Computed values

| compound | symmetry | case | method | result |
|---|---|---|---|---|
| rock-salt ScSb | Fm-3m | - | PBEsol | electronic density of states near the Fermi level (within about 0.2 eV) 0.184 states/eV per atom; mean Fermi speed 6.852 10⁵ m/s; shear modulus (VRH average) 37.98 GPa; VRH-averaged elastic modulus E 97.13 GPa; C11 173.1 GPa; C12 23.12 GPa |
| Zn3InPAs2 | P-6m2 | - | SCAN | electronic density of states near the Fermi level (within about 0.2 eV) 0.403 states/eV per atom |
| Zr₂Ti₂Si₃Ge | Pm, No. 6 | - | PW91 | electronic density of states near the Fermi level (within about 0.2 eV) 0.287 states/eV per atom |
| PbGeCTe | - | ultrathin sheet, under an in-plane biaxial strain of +2% | LDA | electronic density of states near the Fermi level (within about 0.2 eV) 0.224 states/eV per atom; average in-plane stress (tensile positive) 4.723 N/m |